Computed values

Crystal  Symmetry  System  Functional  Result
CdZnPt2F12  P-1  -  GGA-PBE  cell parameter a 5.194 angstrom; b 5.582 angstrom; unit-cell parameter c 9.165 angstrom; calculated density 5.881 g/cm^3; average nearest-neighbor distance ⟨dNN⟩ 1.985 angstrom
LuNbO4  P-4m2  at 16 GPa  HSE06@PBE  calculated bandgap 3.88 eV